- the gas-phase dissociative electron attachment e⁻ + AlCl2(iPr-amd) → AlCl2⁻ + iPr-amd, iPr-amd: N,N'-diisopropylacetamidinato: PBE0-D3(BJ)//ωB97X-D3(BJ) (remark: not checked against measurements) 0 K thermochemical threshold energy 3.07 eV
- gas-phase dissociative electron attachment e⁻ + NbCl5(OMe2) → NbCl4(OMe2) + Cl⁻: B2GP-PLYP-D3(BJ)//ωB97X-D3(BJ) (remark: not checked against measurements) 0 K thermochemical threshold energy -0.52 eV
- gas-phase dissociative ionization e⁻ + V(vinyl)4 → V(vinyl)3 + C2H3⁺ + 2 e⁻: PBE0-D3(BJ)//ωB97X-D3(BJ) (remark: not checked against measurements) 0 K thermochemical threshold energy 10.86 eV
- the gas-phase ion-pair formation e⁻ + InCl2(hmds) → InCl2⁻ + hmds⁺ (rearranged) + e⁻, hmds: bis(trimethylsilyl)amido: PBE0-D3(BJ)//ωB97X-D3(BJ) (remark: not checked against measurements) 0 K thermochemical threshold energy 5.59 eV
- gas-phase dissociative electron attachment e⁻ + BCl2(hfac) → BCl(hfac) + Cl⁻, hfac: hexafluoroacetylacetonato: ωB97M-V//ωB97X-D3(BJ) (remark: not checked against measurements) 0 K thermochemical threshold energy -0.98 eV
- gas-phase ion-pair formation e⁻ + TiCl3(Me-amd) → TiCl3⁻ + Me-amd⁺ (rearranged) + e⁻, Me-amd: N,N'-dimethylacetamidinato: PBE0-D3(BJ)//ωB97X-D3(BJ) (remark: not checked against measurements) 0 K thermochemical threshold energy 9.62 eV
- gas-phase dissociative electron attachment e⁻ + AlCl2(hmds) → AlCl(hmds)⁻ + Cl, hmds: bis(trimethylsilyl)amido: r2SCAN-D4//ωB97X-D3(BJ) (remark: not checked against measurements) 0 K thermochemical threshold energy 3.40 eV
- gas-phase dissociative electron attachment e⁻ + SbCl3(OMe2) → SbCl2(OMe2)⁻ (as loosely held pieces) + Cl: ωB97M-V//ωB97X-D3(BJ) (remark: not checked against measurements; a ground state's spin is unsure) 0 K thermochemical threshold energy 1.56 eV
- gas-phase dissociative electron attachment e⁻ + Co(NH2)(iPr-amd) → Co(NH2)⁻ + iPr-amd, iPr-amd: N,N'-diisopropylacetamidinato: B2GP-PLYP-D3(BJ)//ωB97X-D3(BJ) (remark: not checked against measurements) 0 K thermochemical threshold energy 3.34 eV
- the gas-phase dissociative ionization e⁻ + MnCp(CO)(NCMe) → MnCp(NCMe) + CO⁺ + 2 e⁻, NCMe: acetonitrile: r2SCAN-D4//ωB97X-D3(BJ) (remark: not checked against measurements; a ground state's spin is unsure) 0 K thermochemical threshold energy 14.67 eV
- gas-phase dissociative electron attachment e⁻ + CrCpF → CrCp + F⁻: CCSD(T)//ωB97X-D3(BJ) (remark: not checked against measurements) 0 K thermochemical threshold energy 2.49 eV
- gas-phase dissociative electron attachment e⁻ + MgCpCl → MgCp⁻ + Cl: B2GP-PLYP-D3(BJ)//ωB97X-D3(BJ) (remark: not checked against measurements) 0 K thermochemical threshold energy 3.91 eV
- gas-phase dissociative electron attachment e⁻ + LaCp2Br → LaCp2⁻ + Br: B2GP-PLYP-D3(BJ)//ωB97X-D3(BJ) (remark: not checked against measurements; a ground state's spin is unsure) 0 K thermochemical threshold energy 4.42 eV
- gas-phase dissociative ionization e⁻ + BH(iPr)2 → B(iPr)2 + H⁺ + 2 e⁻: B2GP-PLYP-D3(BJ)//ωB97X-D3(BJ) (remark: not checked against measurements) 0 K thermochemical threshold energy 17.93 eV
- gas-phase DI process e⁻ + Mg(OAc)2 → 2e⁻ + Mg(OAc)⁺ + OAc: CCSD(T)//ωB97X-D3(BJ) (remark: not checked against measurements) 0 K thermochemical threshold energy 12.40 eV
- the gas-phase dissociative ionization e⁻ + Zr(NMe2)3(O2CH) → Zr(NMe2)2(O2CH)⁺ + NMe2 + 2 e⁻: r2SCAN-D4//ωB97X-D3(BJ) (remark: not checked against measurements) 0 K thermochemical threshold energy 8.75 eV